Computed values

Task: estimate the r²SCAN+U result for La2CoInO6 (space group P21/c).
Answer: highest phonon frequency 669 cm-1, mean phonon frequency 317 cm-1, Debye temperature of the mean phonon frequency 609 K, widest phonon gap 43 cm-1, zero point energy 59.0 meV/atom and isochoric specific heat at 298 K 0.366 J/(g K)

Q: What does r²SCAN give for Sr3Al3N5 (space group P-1)?
A: The highest phonon frequency is 818 cm-1, the highest longitudinal phonon frequency at gamma is 818 cm-1, the mean phonon frequency is 376 cm-1, the Debye temperature of the mean phonon frequency is 722 K, the widest phonon gap is 0 cm-1 and the zero point energy is 70.0 meV/atom.

Q: What does r²SCAN give for half-Heusler ScPdBi (space group F-43m) (remark: may be too low, without LO-TO splitting)?
A: The highest phonon frequency is 231 cm-1.

Q: What does r²SCAN+U give for BiCoSbO6 (space group P42nm) (remark: may be too low, without LO-TO splitting)?
A: The highest phonon frequency is 730 cm-1.

Task: estimate the r²SCAN result for Na2MgGeO4 (space group Pc).
Answer: highest phonon frequency 817 cm-1, highest longitudinal phonon frequency at gamma 817 cm-1, mean phonon frequency 358 cm-1, Debye temperature of the mean phonon frequency 687 K, widest phonon gap 154 cm-1 and zero point energy 66.6 meV/atom

Task: estimate the r²SCAN+rVV10 result for Cs2AgAuCl6 (space group I4/mmm).
Answer: highest phonon frequency 328 cm-1, highest longitudinal phonon frequency at gamma 328 cm-1, mean phonon frequency 124 cm-1, Debye temperature of the mean phonon frequency 238 K, widest phonon gap 69 cm-1 and zero point energy 23.1 meV/atom

Q: What does r²SCAN+rVV10 give for FrLiPo (space group P4/nmm)?
A: The highest phonon frequency is 302 cm-1, the highest longitudinal phonon frequency at gamma is 302 cm-1, the mean phonon frequency is 115 cm-1, the Debye temperature of the mean phonon frequency is 220 K, the widest phonon gap is 147 cm-1 and the zero point energy is 21.4 meV/atom.

Task: estimate the r²SCAN+rVV10 result for (O2)SnF5 (space group C2).
Answer: highest phonon frequency 1805 cm-1, highest longitudinal phonon frequency at gamma 1805 cm-1, mean phonon frequency 315 cm-1, Debye temperature of the mean phonon frequency 603 K, widest phonon gap 1141 cm-1 and zero point energy 58.5 meV/atom

Q: What does r²SCAN+rVV10 give for Ba4SiP4 (space group P-43n)?
A: The highest phonon frequency is 420 cm-1, the highest longitudinal phonon frequency at gamma is 420 cm-1, the mean phonon frequency is 166 cm-1, the Debye temperature of the mean phonon frequency is 318 K, the widest phonon gap is 82 cm-1 and the zero point energy is 30.9 meV/atom.

Task: estimate the r²SCAN+rVV10 result for SrSnSe3 (space group Pnma).
Answer: highest phonon frequency 231 cm-1, highest longitudinal phonon frequency at gamma 231 cm-1, mean phonon frequency 125 cm-1, Debye temperature of the mean phonon frequency 240 K, widest phonon gap 0 cm-1 and zero point energy 23.2 meV/atom

Q: What does r²SCAN give for Sr3BiAlO6 (space group P21/c)?
A: The highest phonon frequency is 772 cm-1, the mean phonon frequency is 297 cm-1, the Debye temperature of the mean phonon frequency is 570 K, the widest phonon gap is 0 cm-1, the zero point energy is 55.2 meV/atom and the isochoric specific heat at 298 K is 0.379 J/(g K).

Task: estimate the r²SCAN result for BaMn2AsP (space group I4mm).
Answer: highest phonon frequency 308 cm-1, highest longitudinal phonon frequency at gamma 308 cm-1, mean phonon frequency 165 cm-1, Debye temperature of the mean phonon frequency 316 K, widest phonon gap 21 cm-1 and zero point energy 30.6 meV/atom

Task: estimate the r²SCAN+U result for AlVO3 (space group P-1).
Answer: highest phonon frequency 799 cm-1, highest longitudinal phonon frequency at gamma 786 cm-1, mean phonon frequency 436 cm-1, Debye temperature of the mean phonon frequency 837 K, widest phonon gap 0 cm-1 and zero point energy 81.1 meV/atom

Q: What does r²SCAN+rVV10 give for TiCl4 (space group P21/c)?
A: The highest phonon frequency is 519 cm-1, the highest longitudinal phonon frequency at gamma is 519 cm-1, the mean phonon frequency is 189 cm-1, the Debye temperature of the mean phonon frequency is 363 K, the widest phonon gap is 239 cm-1 and the zero point energy is 35.2 meV/atom.

Task: estimate the r²SCAN+rVV10 result for GaGeAsS (space group P3m1).
Answer: highest phonon frequency 340 cm-1, highest longitudinal phonon frequency at gamma 336 cm-1, mean phonon frequency 197 cm-1, Debye temperature of the mean phonon frequency 379 K, widest phonon gap 52 cm-1 and zero point energy 36.7 meV/atom

Task: estimate the r²SCAN+U result for Rb2Co(H2P2O7)2·2H2O (space group P-1).
Answer: highest phonon frequency 3484 cm-1, highest longitudinal phonon frequency at gamma 3484 cm-1, mean phonon frequency 768 cm-1, Debye temperature of the mean phonon frequency 1474 K, widest phonon gap 899 cm-1 and zero point energy 142.9 meV/atom

Task: estimate the r²SCAN result for ErSF (space group P4/nmm).
Answer: highest phonon frequency 437 cm-1, highest longitudinal phonon frequency at gamma 433 cm-1, mean phonon frequency 224 cm-1, Debye temperature of the mean phonon frequency 429 K, widest phonon gap 7 cm-1 and zero point energy 41.6 meV/atom

Q: What does r²SCAN+rVV10 give for vacancy-ordered double perovskite Cs2HfI6?
A: The highest phonon frequency is 174 cm-1, the highest longitudinal phonon frequency at gamma is 172 cm-1, the mean phonon frequency is 71 cm-1, the Debye temperature of the mean phonon frequency is 136 K, the widest phonon gap is 25 cm-1 and the zero point energy is 13.2 meV/atom.

Q: What does r²SCAN give for KTeOF3 (space group P21)?
A: The highest phonon frequency is 871 cm-1, the highest longitudinal phonon frequency at gamma is 871 cm-1, the mean phonon frequency is 248 cm-1, the Debye temperature of the mean phonon frequency is 475 K, the widest phonon gap is 270 cm-1 and the zero point energy is 46.0 meV/atom.

Q: What does r²SCAN give for rock-salt MgSe (space group Fm-3m)?
A: The highest phonon frequency is 333 cm-1, the highest longitudinal phonon frequency at gamma is 314 cm-1, the mean phonon frequency is 167 cm-1, the Debye temperature of the mean phonon frequency is 320 K, the widest phonon gap is 0 cm-1 and the zero point energy is 31.0 meV/atom.

Task: estimate the r²SCAN result for CuCdVO4 (space group Cmcm).
Answer: highest phonon frequency 871 cm-1, highest longitudinal phonon frequency at gamma 870 cm-1, mean phonon frequency 326 cm-1, Debye temperature of the mean phonon frequency 626 K, widest phonon gap 192 cm-1 and zero point energy 60.7 meV/atom

Task: estimate the r²SCAN result for Mn2VS4 (space group P-1) (remark: may be too low, without LO-TO splitting).
Answer: highest phonon frequency 353 cm-1

Task: estimate the r²SCAN+rVV10 result for Sr2SiTe2S2 (space group P21/m).
Answer: highest phonon frequency 521 cm-1, highest longitudinal phonon frequency at gamma 518 cm-1, mean phonon frequency 173 cm-1, Debye temperature of the mean phonon frequency 331 K, widest phonon gap 79 cm-1 and zero point energy 32.1 meV/atom

Task: estimate the r²SCAN result for SrTaAsO6 (space group P312).
Answer: highest phonon frequency 771 cm-1, mean phonon frequency 381 cm-1, Debye temperature of the mean phonon frequency 731 K, widest phonon gap 56 cm-1, zero point energy 70.9 meV/atom and isochoric specific heat at 298 K 0.376 J/(g K)

Task: estimate the r²SCAN result for ordered Cd0.5Zn0.5O (space group Pna21).
Answer: highest phonon frequency 542 cm-1, highest longitudinal phonon frequency at gamma 538 cm-1, mean phonon frequency 285 cm-1, Debye temperature of the mean phonon frequency 547 K, widest phonon gap 103 cm-1 and zero point energy 53.0 meV/atom

Task: estimate the r²SCAN result for BaB4O7 (space group Pmn21).
Answer: highest phonon frequency 1346 cm-1, highest longitudinal phonon frequency at gamma 1346 cm-1, mean phonon frequency 629 cm-1, Debye temperature of the mean phonon frequency 1206 K, widest phonon gap 0 cm-1 and zero point energy 116.9 meV/atom

Q: What does r²SCAN give for ScUS3 (space group Cmcm) (remark: may be too low, without LO-TO splitting)?
A: The highest phonon frequency is 370 cm-1.

Q: What does r²SCAN give for SrAuF6 (space group P-1)?
A: The highest phonon frequency is 629 cm-1, the highest longitudinal phonon frequency at gamma is 628 cm-1, the mean phonon frequency is 253 cm-1, the Debye temperature of the mean phonon frequency is 486 K, the widest phonon gap is 60 cm-1 and the zero point energy is 47.1 meV/atom.

Task: estimate the r²SCAN result for CsGdMo2O8 (space group P2/c).
Answer: highest phonon frequency 969 cm-1, mean phonon frequency 352 cm-1, Debye temperature of the mean phonon frequency 674 K, widest phonon gap 251 cm-1, zero point energy 65.4 meV/atom and isochoric specific heat at 298 K 0.375 J/(g K)

Q: What does r²SCAN+rVV10 give for cubic Rb2SnBr6 (remark: has imaginary modes)?
A: The highest phonon frequency is 238 cm-1 and the highest longitudinal phonon frequency at gamma is 237 cm-1.

Q: What does r²SCAN+rVV10 give for C4H6O4 (space group P21/c)?
A: The highest phonon frequency is 3097 cm-1, the highest longitudinal phonon frequency at gamma is 3097 cm-1, the mean phonon frequency is 1122 cm-1, the Debye temperature of the mean phonon frequency is 2152 K, the widest phonon gap is 1104 cm-1 and the zero point energy is 208.6 meV/atom.

Task: estimate the r²SCAN result for Ag2Cr2AsS6 (space group C2/m) (remark: has imaginary modes; may be too low, without LO-TO splitting).
Answer: highest phonon frequency 390 cm-1